Simulation summary

| crystal | space group | system | functional | remark | result |
|---|---|---|---|---|---|
| Li4SiGeO6 | Cm | (010) surface, 14.2 Å film | WC | - | calculated bandgap 4.1 eV |
| monoclinic Ga2Al2SnO8 | C2/m | neutral aluminum monovacancy, 39-atom supercell, referenced to the pure elements | r2SCAN | - | formation enthalpy 13.1 eV |
| orthorhombic ThFe2CSi | Cmcm | neutral thorium monovacancy, calculated in a cell of 30 atoms | PBEsol | - | average outward displacement of the defect's nearest neighbors 0.025 Å; maximum host-atom displacement 0.229 Å |
| tetragonal Ti2AgCu(110) surface | P4mm | slab thickness = 8.9 Å | PBEsol | - | ⟨d_NN⟩ 2.595 Å; geometric slab thickness excluding atomic radii 6.740 Å; separation of the closest pair of atoms 2.482 Å |
| SnHf3O8 | P3m1 | - | HSE06 | - | calculated bandgap 5.5 eV |
| gallium sesquioxide | - | (100)-oriented film, ~12 Å thick, outermost Ga replaced by In | PBEsol | - | ⟨d_NN⟩ 1.880 Å; separation of the outermost nuclei along the surface normal 10.51 Å; distance from a substituted site to the nearest host atom in the film 2.096 Å |
| FeB-type TiSi | Pnma | - | PBE | - | N(E_F) 0.255 states/eV per atom |
| Bi2InSbS2Te4 | - | zirconium substituting for bismuth (site 2 of 2) in a sheet, on 1 of 4 sublattice sites | PBEsol | doubtful | substitution energy E_sub -2.0 eV |
| orthorhombic CoWP | Pnma | rhenium substituting for tungsten, on 1 of 8 sublattice sites | r2SCAN | - | lattice parameter a 5.739 Å; b 3.737 Å; lattice parameter c 6.675 Å; average bond length at the dopant site (15 nearest neighbors) 2.741 Å; relative variation of the volume per atom -0.266 % |
| orthorhombic NbWS4 | Pmma | 2D sheet, layer number N = 1 | LDA | - | density of states within about 0.2 eV of the Fermi energy 0.463 states/eV per atom |
| orthorhombic V2RuCoSi2(100) surface | Pmn2_1 | slab thickness = 3.7 Å | PBE | - | workfunction 4.6 eV |
| tetragonal Ru2PtCoAl2(110) surface | P4mm | slab thickness = 8.2 Å | PBEsol | - | magnetization M 0.4 Bohr magnetons per atom |